crystal, space group, method, remark, heat of formation [eV per atom]
IrTiV₂, "F-43m, no. 216", rSCAN, doubtful: it includes the strain energy of another functional's geometry, -0.5
Cu₂Hg₂MgSr, "P-3m1, no. 164", LDA, -, -0.3
Ta3Sn2PbSe6, P-62m, r²SCAN+SOC, -, -0.7
As₆Mg₄PV, "Cm, no. 8", r2SCAN, -, -0.3
AsBiCs₂Sr₂, "P4mm, no. 99", PET-OMAD-S (machine-learned potential), -, -0.8
Fe₂Pt, "Cmmm, no. 65", PBEsol, -, -0.1
Hg2CuTi-type CoSiTi₂, -, r2SCAN, -, -0.4
CaFLaS₂, "P4/nmm, no. 129", r²SCAN+SOC, -, -2.9
Mg2LaYNi4Ga4, C2/m, r2SCAN, -, -0.5
CdO₅Sn₂, "Cmcm, no. 63", SevenNet-l3i5 (machine-learned potential), -, -1.4
Mo₂NbW₅, "I4/mmm, no. 139", PET-OMAD-S (machine-learned potential), -, 0.0
HfS₃Se₃V₂, "P3m1, no. 156", rVV10, -, -1.0
Re₃S₃Se₂Te, "Cm, no. 8", LDA, -, -0.3
Hg2Zn4S3Te3, P3m1, LAK, doubtful: it includes the strain energy of another functional's geometry, -0.5
La2CdCuSi2, P-6m2, r2SCAN, -, -0.6
Au₂BaMgZn₂, "P-3m1, no. 164", PBEsol, -, -0.5
BaSrGe4As4, P2/m, LDA, -, -0.4
BSbSi₂, "I-42d, no. 122", LAK, doubtful: it includes the strain energy of another functional's geometry, 0.2
Al₂B₂P₃Sb, "R3m, no. 160", PBEsol, -, -0.1
CSi₂, "I4₁/amd, no. 141", WC, doubtful: it includes the strain energy of another functional's geometry, 0.2
At₂Cs₂Na₂O, "I4/mmm, no. 139", PBEsol, -, -1.3
GaN₆Sc₂Y₃, "C2/m, no. 12", LDA, doubtful: it includes the strain energy of another functional's geometry, -1.8
C₄NbSiV₂, "P3m1, no. 156", WC, doubtful: it includes the strain energy of another functional's geometry, 0.1
Co₃Ni₂, "R-3m, no. 166", TM, doubtful: it includes the strain energy of another functional's geometry, 0.0